{"compound": "C₁₃H₁₄Br₂Ti", "space_group": "C2/c", "method": "r2SCAN+rVV10", "mean Bader charge (Ti) [e]": 1.79, "mean Bader charge (C) [e]": -0.12, "mean Bader charge (H) [e]": 0.07, "mean Bader charge (Br) [e]": -0.61}
{"compound": "Ti3VC4", "space_group": "I4/mmm", "method": "r²SCAN", "mean Bader charge (Ti) [e]": 1.78, "mean Bader charge (V) [e]": 1.64, "mean Bader charge (C) [e]": -1.75}
{"compound": "TlGaTe₂ (thallium gallium ditelluride)", "space_group": "I4/mcm", "method": "r2SCAN+rVV10", "mean Bader charge (Tl) [e]": 0.49, "mean Bader charge (Ga) [e]": 0.70, "mean Bader charge (Te) [e]": -0.59}
{"compound": "Tb₂O₃ (diterbium trioxide)", "space_group": "Ia3̄", "method": "r²SCAN", "mean Bader charge (Tb) [e]": 2.16, "mean Bader charge (O) [e]": -1.44}
{"compound": "AgPtAuO₄", "space_group": "Imma", "method": "r²SCAN", "mean Bader charge (Ag) [e]": 0.74, "mean Bader charge (Pt) [e]": 1.64, "mean Bader charge (Au) [e]": 1.12, "mean Bader charge (O) [e]": -0.87}
{"compound": "Pd3In8Ga", "space_group": "Pm-3m", "method": "r²SCAN", "mean Bader charge (Pd) [e]": -0.91, "mean Bader charge (In) [e]": 0.40, "mean Bader charge (Ga) [e]": -0.46}
{"compound": "Zn4GaAl4", "space_group": "I4/mmm", "method": "r²SCAN", "mean Bader charge (Zn) [e]": -0.28, "mean Bader charge (Ga) [e]": -0.59, "mean Bader charge (Al) [e]": 0.42}
{"compound": "La₃Pt₄Al₄", "space_group": "Immm", "method": "r²SCAN", "mean Bader charge (La) [e]": 1.51, "mean Bader charge (Pt) [e]": -2.73, "mean Bader charge (Al) [e]": 1.60}
{"compound": "ZnMnSnF6", "space_group": "P-31c", "method": "r2SCAN+U", "mean Bader charge (Zn) [e]": 1.51, "mean Bader charge (Mn) [e]": 1.65, "mean Bader charge (Sn) [e]": 1.71, "mean Bader charge (F) [e]": -0.81}
{"compound": "Zn(HSeO₃)₂", "space_group": "P2₁/c", "method": "r²SCAN", "mean Bader charge (Zn) [e]": 1.45, "mean Bader charge (H) [e]": 0.65, "mean Bader charge (Se) [e]": 2.10, "mean Bader charge (O) [e]": -1.16}
{"compound": "Lu₂BiO₂", "space_group": "I4/mmm", "method": "r²SCAN", "mean Bader charge (Lu) [e]": 2.04, "mean Bader charge (Bi) [e]": -1.23, "mean Bader charge (O) [e]": -1.43}
{"compound": "KTlPaI6", "space_group": "P-31c", "method": "r2SCAN+rVV10", "mean Bader charge (K) [e]": 0.83, "mean Bader charge (Tl) [e]": 0.64, "mean Bader charge (Pa) [e]": 2.11, "mean Bader charge (I) [e]": -0.60}
{"compound": "La₂Pd₃Al₂", "space_group": "Cmcm", "method": "r²SCAN", "mean Bader charge (La) [e]": 1.49, "mean Bader charge (Pd) [e]": -1.83, "mean Bader charge (Al) [e]": 1.26}
{"compound": "CaIrO₃ (calcium iridate)", "space_group": "R3̄c", "method": "r²SCAN", "mean Bader charge (Ca) [e]": 1.61, "mean Bader charge (Ir) [e]": 1.74, "mean Bader charge (O) [e]": -1.12}
{"compound": "YAg2SnSe4", "space_group": "P2/m", "method": "r²SCAN", "mean Bader charge (Ag) [e]": 0.42, "mean Bader charge (Y) [e]": 1.96, "mean Bader charge (Sn) [e]": 1.09, "mean Bader charge (Se) [e]": -0.97}
{"compound": "Ir2Ga", "space_group": "P2/m", "method": "r²SCAN", "mean Bader charge (Ir) [e]": -0.43, "mean Bader charge (Ga) [e]": 0.87}
{"compound": "Tl₂SnClF₅", "space_group": "I4mm", "method": "r2SCAN+rVV10", "mean Bader charge (Tl) [e]": 0.88, "mean Bader charge (Sn) [e]": 2.69, "mean Bader charge (Cl) [e]": -0.59, "mean Bader charge (F) [e]": -0.77}
{"compound": "ZnBeS2", "space_group": "R3m", "method": "r²SCAN", "mean Bader charge (Zn) [e]": 0.95, "mean Bader charge (Be) [e]": 1.68, "mean Bader charge (S) [e]": -1.31}
{"compound": "K2PbHfTe4", "space_group": "P2/m", "method": "r2SCAN+rVV10", "mean Bader charge (K) [e]": 0.79, "mean Bader charge (Pb) [e]": 0.77, "mean Bader charge (Hf) [e]": 1.89, "mean Bader charge (Te) [e]": -1.06}
{"compound": "LaMn₆GaGe₅", "space_group": "Amm2", "method": "r²SCAN", "mean Bader charge (La) [e]": 1.38, "mean Bader charge (Mn) [e]": 0.40, "mean Bader charge (Ga) [e]": -0.23, "mean Bader charge (Ge) [e]": -0.72}
{"compound": "K₂TaWO₆", "space_group": "Fm3̄m", "method": "r2SCAN+U", "mean Bader charge (K) [e]": 0.84, "mean Bader charge (Ta) [e]": 2.91, "mean Bader charge (W) [e]": 2.97, "mean Bader charge (O) [e]": -1.26}
{"compound": "TlAgSnF₆", "space_group": "P312", "method": "r²SCAN", "mean Bader charge (Tl) [e]": 0.94, "mean Bader charge (Ag) [e]": 0.80, "mean Bader charge (Sn) [e]": 2.82, "mean Bader charge (F) [e]": -0.76}
{"compound": "Ca2AgGa12", "space_group": "P4/nbm", "method": "r²SCAN", "mean Bader charge (Ca) [e]": 1.39, "mean Bader charge (Ag) [e]": -0.65, "mean Bader charge (Ga) [e]": -0.18}
{"compound": "La₃Mn₂Ga₉", "space_group": "Immm", "method": "r²SCAN", "mean Bader charge (La) [e]": 1.34, "mean Bader charge (Mn) [e]": 0.30, "mean Bader charge (Ga) [e]": -0.52}
{"compound": "Co₃Ge₄", "space_group": "Pnma", "method": "r²SCAN", "mean Bader charge (Co) [e]": -0.14, "mean Bader charge (Ge) [e]": 0.11}
{"compound": "Ag5Fe2F12", "space_group": "C2/m", "method": "r2SCAN+U", "mean Bader charge (Ag) [e]": 0.90, "mean Bader charge (Fe) [e]": 2.11, "mean Bader charge (F) [e]": -0.73}
{"compound": "CsCu₃Zn₂V₂O₁₀Cl", "space_group": "C2", "method": "r2SCAN+U", "mean Bader charge (Cs) [e]": 0.92, "mean Bader charge (Cu) [e]": 1.21, "mean Bader charge (Zn) [e]": 1.42, "mean Bader charge (V) [e]": 2.29, "mean Bader charge (O) [e]": -1.12, "mean Bader charge (Cl) [e]": -0.75}
{"compound": "MgRh₂", "space_group": "P6₃/mmc", "method": "r²SCAN", "mean Bader charge (Mg) [e]": 1.62, "mean Bader charge (Rh) [e]": -0.81}
{"compound": "NaHSO₄ (sodium acid sulfate)", "space_group": "P2₁/c", "method": "r²SCAN", "mean Bader charge (Na) [e]": 0.91, "mean Bader charge (H) [e]": 0.66, "mean Bader charge (S) [e]": 4.05, "mean Bader charge (O) [e]": -1.40}
{"compound": "Tl₄HgF₄", "space_group": "I4/m", "method": "r2SCAN+rVV10", "mean Bader charge (Tl) [e]": 0.79, "mean Bader charge (Hg) [e]": 0.02, "mean Bader charge (F) [e]": -0.79}
{"compound": "Cs₃Cr₂SnCl₉", "space_group": "C2", "method": "r2SCAN+U+rVV10", "mean Bader charge (Cs) [e]": 0.88, "mean Bader charge (Cr) [e]": 1.39, "mean Bader charge (Sn) [e]": 1.35, "mean Bader charge (Cl) [e]": -0.75}
{"compound": "YScAu₂Sn₂", "space_group": "Pm", "method": "r²SCAN", "mean Bader charge (Y) [e]": 1.75, "mean Bader charge (Sc) [e]": 1.65, "mean Bader charge (Au) [e]": -1.60, "mean Bader charge (Sn) [e]": -0.10}